DFT results

HSE06 predicts that an Au–Ga defect pair (Au_Si–Ga_Si) in diamond cubic silicon (space group #227) (charge +1, spin 1/2, about Cs symmetry, nucleus: Si with 3 Si at 2.34 to 2.36 Å and 1 Au at 2.42 Å, with the most spin) (remark: the isotropic part lacks core polarization) has an A_iso(²⁹Si) of -66.3 MHz and an anisotropic ²⁹Si hyperfine constant b (A∥ = a + 2b) of -29.5 MHz.
HISS gives an Al vacancy near the interface of pseudomorphic Al0.5Ga0.5N on GaN(0001) (6.0 Å into the Al0.5Ga0.5N from interface 2, the N face, (000-1), of GaN against Al0.5Ga0.5N, at a site bonded to 4 N) (remark: one site in one model; the defect moves or rebonds away from this site; not converged with the cell's size; the same calculation in HSE06 missed its lab check) a Fermi level position above the GaN VBM where the stable charge state changes between +4 and +3 of 0.27 eV and a Fermi level position above the GaN VBM where the stable charge state changes between +3 and 0 of 0.92 eV.
RPBE on rescaled r2SCAN geometries predicts that S trapped at a vacancy of Ti in TiAl3 (space group I4/mmm) (S next to 3 Ti and 9 Al, one Al atom moved from its own site to a site of Ti) (remark: not checked against measurements) has a binding energy E_b between the vacancy and the S interstitial (zero-point vibrations omitted, positive if binding is favourable) of 2.36 eV and a zero-point-corrected vacancy binding energy E_bind of interstitial S (ZPE from r2SCAN, positive when binding is favorable) of 2.39 eV.
rev-vdW-DF2 with HSE06 band edges predicts that a Bi dopant on a Se site (Bi_Se) in ordered GeSe0.25S0.75 (space group #2) (ordered compound, μ_i set to the pure elements) (remark: not checked against measurements) has a defect formation energy at mid-gap of 1.81 eV and a ground-state defect charge for E_F − E_V = E_g/2 of -1 e.
HSE06 on r2SCAN geometries predicts that a Zn atom (neighbours O at 1.94, 1.98 and 2.16 Å; H at 1.60 Å; nearest metal Zn at 2.86 Å; 1.6 Å from the defect) at an O vacancy with one H 2.8 Å away (charge -1; as H on metal; the missing O was bonded to 2 Ga and 2 Zn; the metals nearest to the vacant site are Ga at 1.5 Å, Ga at 1.6 Å, Zn at 2.5 Å, Zn at 2.8 Å and Ga at 3.6 Å) in underdense amorphous InGaZnO4 of density 5.24 g/cm³ (remark: such values missed their lab check; a learned potential made the glass; metals trap two of the electrons, and in HSE06 such forms are almost never as stable as charge +1) has a ⁶⁷Zn quadrupole coupling C_Q (eQV_zz/h) of 27.8 MHz and an electric field gradient asymmetry parameter of 0.75.
r2SCAN gives the molecular O2 interstitial defect in amorphous InZnO (In/Zn = 1/2) (E_F at the CBM, relative to O2 gas) (remark: a learned potential made the glass; not checked against measurements, and a related check on crystals missed; without dispersion) a σ(E_f) across void-adjacent sites for q = 0 of 0.44 eV.
DD-r2SCAN gives a P–N defect pair (P_Si–N_i) in 4H-silicon carbide (space group #186) (most favourable atomic arrangement for each defect charge) (remark: not checked against measurements) a lowest eigenvalue of the elastic dipole tensor in charge state +1, with the Fermi level at the VBM (positive for lattice expansion) of 2.4 eV, a second-largest principal value of the elastic dipole tensor P_ij at q = +1 with the Fermi level at the valence band edge (positive sign for expansion) of 5.9 eV and a largest principal value of the elastic dipole tensor in charge state +1 with the Fermi level at the VBM (positive for lattice expansion) of 29.9 eV.
ωB97X-D3(BJ) gives the gas-phase silyl-transfer TS leading from the reactants SiF4 and Si2Cl6 to the products SiCl3SiF3 and SiCl3F (reaction path with 2S+1 = 1) a breaking Si–F bond length of 1.73 Å, a breaking-bond Si-F MBO of 0.68, a breaking Si–Si bond length of 2.85 Å, a Mayer bond order for the silicon–silicon bond being cleaved of 0.45, a Si···Si distance (forming bond) of 2.78 Å and a forming Si···Si Mayer bond order of 0.45.
r2SCAN gives an O atom (bonded to 3 In and 1 Zn; 3.29 Å from the defect) at an O vacancy with one H 2.5 Å away (charge -1; as H on metal; the missing O was bonded to 4 In; the metals nearest to the vacant site are In at 1.9 Å, In at 2.0 Å, In at 2.0 Å, In at 2.4 Å and In at 3.7 Å) in In-Ga-Zn oxide (amorphous, 4:1:1 metal atomic ratio) (remark: such values missed their lab check; a learned potential made the glass; the structure isn't a minimum in HSE06; it may ionize in a larger cell; metals trap two of the electrons, and in HSE06 such forms are almost never as stable as charge +1; includes a lasting rearrangement of the glass) a NQCC C_Q for ¹⁷O of 3.01 MHz and an electric field gradient asymmetry parameter of 0.42.
rev-vdW-DF2//r2SCAN+rVV10 predicts that the etch step (*Ge)Si(OH)3 + HF(g) + H2O(g) → *GeH + H2O(g) + SiF(OH)3(g) (HF breaking the last Si-Ge back bond, with H2O as the proton's relay) on Ge(111), with one H on each top Ge atom (1.25 nm² cell) (remark: not checked against measurements) has a co-adsorption energy of the two reactant molecules (negative if bound) of -1.05 eV, a net energy change from isolated reactants to isolated products of -0.96 eV, an energy of the adsorbed products relative to the separated reactants of -1.59 eV and a combined desorption energy of the two volatile products of 0.62 eV.
rev-vdW-DF2 gives a single H atom bound to the Si-terminated tetragonal WSi2(112) slab already carrying 18.5 W adatoms per nm² (cell cross-section 1.24 nm^2) (remark: this method missed its lab check on clean surfaces; the layer is metastable) a formation energy with H2(g) as the reference state of -1.00 eV and an adsorption energy difference from the bare surface (positive if weaker) of -0.43 eV.
HISS predicts that C on Hf's site near the interface of monoclinic HfO2(001) on amorphous SiO2 (0.4 Å into the monoclinic HfO2 from interface 2, at a site bonded to 7 O) (remark: one site in one model; includes a wider rearrangement of the stack; involves a charge at which the stack's own anions bond to each other; the same calculation in HSE06 missed its lab check) has a (+2/0) charge transition level above the VBM of monoclinic HfO2 of 1.57 eV.
rev-vdW-DF2 gives TiCl4 adsorbed on Si-terminated C54-TiSi2(111) precovered with 3.7 N(CH3)2 per nm² (1.36 nm² cell) a net atoms-in-molecules (AIM) charge of the adsorbate of -0.39 e, a change in surface work function after adsorption of 1.24 eV and a highest harmonic vibrational frequency of the adsorbate of 466 1/cm.
PBEsol on HSE06 geometries predicts that a Ga–Ta defect pair (Ga_Zr–Ta_Zr) in monoclinic zirconia (charge +1, spin 1/2, about C1 symmetry, nucleus: O with 3 Zr at 2.04 to 2.19 Å, 2.74 Å from the atom with the most spin) (remark: a lower, rearranged state exists; the sign means little, as η is near 1) has a nuclear quadrupole coupling constant of ¹⁷O of 1.17 MHz.
RPBE//r2SCAN+rVV10 gives the removal of one surface atom as AuO(g) on O/Au(111) with 3.4 O atoms nm⁻² adsorbed on the originally clean surface (0.87 nm^2 surface supercell) (remark: not checked against measurements; a rebuilt layer, which a real surface needn't reach; an upper bound) a lowest-energy removal cost among the sites examined, any ligands taken off the surface of 3.16 eV.
LAK on r2SCAN geometries gives a Ga atom (bonded to 4 O at 1.84 to 1.90 Å) in In-Ga-O in the amorphous phase (In:Ga at. ratio 2:1) (sample 5, generated by quenching, no defect introduced) (remark: such values missed their lab check; a learned potential made the glass) a NQCC C_Q for Ga-71 of 16.0 MHz.